First-principles data

the (11-20) InBP₂ surface [R3m, No. 160] (3.6 Å film) was studied in r²SCAN+SOC, where its ionization potential equals 5.56 eV.

Within HSE06@PBE, a sheet of Ga2SeS [R3m] (3 layers) (remark: doubtful) is found to have an ionization potential of 5.50 eV.

Within PBEsol, the (110) surface of In2Si2O7 [C2/m] (10.4 Å film) is found to have an ionization potential of 7.32 eV.

the (100) SnGeO₄ surface [Cmmm, No. 65] (9.7 Å film) was studied in HSE06@PBE, where its ionization potential equals 9.11 eV.

A (110)-oriented slab of indium arsenide (about 11 Å thick, with Sb for the outermost As) was studied in PBE, where its ionization potential equals 4.16 eV.

Within PBEsol, the (110) surface of Mg2CdZnO4 [P4mm] (6.6 Å film) is found to have an ionization potential of 4.85 eV.

the (11-20) SnGeSeTe surface [R3m, No. 160] (4.2 Å film) was studied in HSE06@PBE, where its ionization potential equals 5.08 eV.

Within PBE+D3(BJ), an ultrathin sheet of 10H-lead iodide [P3m1, No. 156] (3 layers) is found to have an ionization potential of 6.16 eV.

Within PBEsol, the (100) ferroelectric orthorhombic hafnium oxide surface (10.4 Å film) is found to have an ionization potential of 7.20 eV.

An ultrathin sheet of Ga₃InSe₄ [P2₁/m, No. 11] (1 layer) was studied in r²SCAN+D3(BJ) (remark: doubtful), where its ionization potential equals 6.04 eV.

Within LDA, a (101) film of ZnGa2S4 (about 9 Å thick (on the ordered crystal's own axes), with Te for the outermost S) is found to have an ionization potential of 5.61 eV.

Within rVV10, an ultrathin sheet of rucklidgeite (Bi₂PbTe₄) [R-3m, No. 166] (2 layers) is found to have an ionization potential of 5.18 eV.

An ultrathin sheet of MoSSe [Pnma, No. 62] (2 layers) was studied in rVV10, where its ionization potential equals 5.38 eV.

A sheet of 1T-HfS2 [P-3m1] (1 layer) was studied in PBE+D3(BJ), where its ionization potential equals 6.35 eV.

the (001) potassium fluoride surface [Fm-3m, No. 225] (10.6 Å film) was studied in WC, where its ionization potential equals 6.04 eV. Measurements on KF (Fm-3m) find an ionisation energy of 10.44 eV (photoelectric threshold).

Within RPBE, the (100) SnHfS₄ surface [P2₁, No. 4] (6.2 Å film) is found to have an ionization potential of 6.51 eV.